Simulation summary

1. TlSbSeS [F4̄3m, cubic]: DFT-PBE calculated VBM–CBM gap 0.10 eV
2. BaBi2Sb [P4/mmm]: DFT-r2SCAN total magnetic moment per atom 0.00 Bohr magnetons per atom
3. CsSnF3 [Pm-3m]: an independent-particle absorption spectrum (r²SCAN+rVV10, shifted to HSE06's gap) birefringence at a wavelength of 589 nm 0.000, refractive index n (λ = 589 nm) 2.09, calculated optical absorption edge minus bandgap 0.01 eV
4. Ga₃(NH₃)₂Cl₇ [P1, triclinic]: r²SCAN+D4 E_f -0.95 eV atom⁻¹
5. Sc₂NbSn₂B₄ [P6̄m2, hexagonal]: a learned potential, at 300 K with vibrations, on a structure that the potential relaxed and DFT didn't finite-temperature volume V at room temperature (MLIP, vibrations included) 13.94 Å³ per atom
6. CsCuS [Cmcm, orthorhombic]: r²SCAN+rVV10 crystal density 4.14 g/cm³, signed distance to the hull of all other phases (positive above) 46 meV per atom, cohesive energy Ec 3.51 eV atom⁻¹
7. CsKAu [C2/m, monoclinic]: DFT-r2SCAN average volume per atom 51.8 Å³ per atom
8. Sb₂O₅ (antimony pentoxide) [C2/c, monoclinic]: DFT-r2SCAN fractional contribution of intermode tunnelling to κph at room temperature from the phonon Boltzmann equation in r2SCAN 2 %, ratio of the largest to the smallest principal lattice thermal conductivity at room temperature calculated with r2SCAN 1.4, lattice thermal conductivity along the least conductive direction at room temperature (r2SCAN) 13.92 W/(m·K), mean relative phonon linewidth at room temperature (r2SCAN) 1.1 %, lattice thermal conductivity along the most conductive direction at room temperature (BTE, r2SCAN) 19.62 W/(m·K), thermal-conductivity-weighted median phonon mean free path at room temperature from r2SCAN BTE calculations 75.7 nm
9. YCCl [P2₁/c, monoclinic]: r²SCAN+rVV10 spin polarization P of the electric current (P < 0 for minority spin) 0.0 %, Fermi velocity (RMS average) 4.81 10⁵ m/s, ωp,min over all directions 0.22 eV, resistivity–mean free path product 42.1 10⁻¹⁶ Ω m², ρλ along the best axis 27.2 10⁻¹⁶ Ω m², ωp (maximum over directions) 3.16 eV
10. chalcopyrite lithium aluminum telluride: at 0 K, r²SCAN largest component of the clamped Pockels tensor 2.55 pm/V, constant-strain EO figure of merit n³r in the most favorable direction 33.3 pm/V, highest ratio of constant-strain n³r to relative permittivity along the field 4.35 pm/V
11. GaTeCl [Pnnm]: r²SCAN+rVV10 largest principal effective mass of holes 2.70 mₑ, vertical energy spacing from the valence band edge to the next band below 0.17 eV, minimum energy separation to the next conduction band for states near the CBM 0.00 eV, minimum VB1–VB2 splitting over states near the VBM 0.00 eV, lightest in-plane hole effective mass 0.20 mₑ, valence-band effective mass ratio of the heaviest to the lightest in-plane direction 4.4
12. Rh₆BeAs₄ [P6̄m2, hexagonal]: DFT-r2SCAN crystal density 9.25 g/cm³, signed distance to the hull of all other phases (positive above) 94 meV per atom, cohesive energy Ec 4.83 eV atom⁻¹, electronic DOS g(EF) 0.42 per eV per atom